Calculated properties

Task: estimate the r2SCAN+U result for BaYCuCoO5 (P4mm) (at 300 K).
Answer: lattice thermal conductivity 4.9 W/(m K), isotopically pure lattice thermal conductivity 4.9 W/(m K), lattice thermal conductivity in 100 nm grains 3.6 W/(m K), lattice thermal diffusivity 1.8 mm²/s, isochoric heat capacity 2.71 MJ/(m³ K) and heat capacity weighted anharmonic linewidth percent of frequency 2.8

Q: What does r2SCAN+U give for tetragonal BaCo4Sb2O12 (#87) (at 600 K)?
A: The lattice thermal conductivity (a) is 4.1 W/(m K), the lattice thermal conductivity (b) is 4.1 W/(m K) and the lattice thermal conductivity (c) is 8.4 W/(m K).